Calculated properties

FeCo$_2$Ni$_2$ (I4mm, #107)
functional: EAM (force field)
volume per atom: 11 Å³/atom